Simulation summary

PBEsol gives the (11-20) surface of B2PSb in R3m (10.4 Å film) a WF of 4.72 eV.
r2SCAN predicts that Y2PTe in R-3m has a DOS within ~0.4 eV of E_F of 0.347 states/eV per atom.
HSE06 predicts that the (110) surface of MgZrZn2 in P4/mmm (10.9 Å film) (remark: doubtful: it includes the strain energy of another functional's geometry) has a surface energy γ of 1.30 J m-2.
r2SCAN predicts that a neutral V(Sc) center (7-fold site) in Sc2SiS in Cmcm (32-atom supercell, elemental reference states) has a defect formation enthalpy ΔH_f of 2.88 eV.
MACE-MPA-0 (machine-learned potential) predicts that VTaNbC3 in I4mm has a ΔH_f of -0.52 eV per atom.
r2SCAN gives a neutral V(Nb) center (14-fold site) in martensitic NbCo2Sn (32 atoms/cell) (remark: doubtful) a DOS within ~0.4 eV of E_F of 0.220 states/eV per atom, a spin polarization ratio near the Fermi energy of 84.98 %, a net spin magnetisation per cell of 19 μ_B and a maximum local spin moment of 1.340 μ_B.
BEEF-vdW predicts that a (110) film of AuAg4 (about 9 Å thick ({210} on the underlying cubic axes), with Pd for the outermost Ag) has a WF of 4.78 eV.
PBEsol gives CoCuSn2 (11-20) in P-6m2 (4.0 Å thick) a WF of 4.32 eV.